Task: estimate the PBEsol ΔSCF on r2SCAN geometries result for B on Si's site next to Si on N's site in beta-Si3N4 [P63/m] (charge +2, on the N site with 3 Si at 1.73 Å, atom: B with 3 N at 1.44 to 1.58 Å, part of the defect) (remark: such values missed their lab check, which had only other elements).
Answer: B 1s core-level shift with respect to B_Si in the -1 charge state 1.76 eV

Task: estimate the HSE06 on r2SCAN+rVV10 geometries result for antipolar orthorhombic (Pbca) HfO2 with Ca on 3.12% of the cation sites and compensating vacancies on 1.56% of the O sites (clamped to the polar phase's (001) plane at +1% biaxial strain, in its own lowest orientation, one quasi-random Hf31CaO63 cell) (remark: not checked against measurements).
Answer: total energy difference with respect to the Pca2_1 ferroelectric film -12.6 meV per formula unit

Q: What does r2SCAN on r2SCAN+rVV10 geometries give for a Hf atom (bonded to 4 N, and to 2 Al of the surface) of intact adsorbed Hf(NMe2)4 on clean (111) surface of aluminum (surface concentration Γ = 0.91 nm⁻²)?
A: The ground-state QTAIM charge of Hf is 2.16 e, the Bader charge of Hf with the core hole (hole charge included) is 1.75 e and the change in adsorbate Bader electron population from the ground state to the core-hole state (overestimates electron transfer) is 1.15.

Q: What does RPBE//rev-vdW-DF2 give for adsorbed H2 on Mo(110) with preadsorbed Cl at 8.9 atoms/nm² (A = 1.12 nm²) (remark: a rough estimate, and no saddle)?
A: The penetration energy of the molecule through the preadsorbed layer vs. gas phase is 0.85 eV.